Computed values

When a surface Hf atom (bonded to 4 F and 4 O; 2.2 Å below the adsorbate-free surface's top heavy atom; one of 2 alike) beside intact adsorbed CoCp(CO)2 on fluorinated monoclinic HfO2(-111), with 18.3 F per nm² (coverage 0.76 per nm²) is calculated with PBEsol ΔSCF on r2SCAN+rVV10 geometries (remark: its lab check passed, but had no case like this; the surface is metastable, as it has a lower form; its calibration, in a metal, may not carry over; a bond of the surface opens; less sure, as electrons probably drifted into a level that the hole pulls down; less sure for a transition metal in a compound), the core-level Hf 4f7/2 binding energy (from the vacuum level of the adsorbate-free surface, calibrated to one measured line) is 24.25 eV.